Calculated properties

Crystal; Symmetry; Method; Shear modulus [GPa]; Young's modulus [GPa]
β-ZrBaF6; -; r2SCAN meta-GGA; 27; 71
NaScS2; R-3m; r2SCAN meta-GGA; 39; 95
BiMg3N; Pm-3m, cubic; r2SCAN meta-GGA; 62; 148
ScLiGe2O6; Pmc2_1, orthorhombic; r2SCAN meta-GGA; 113; 285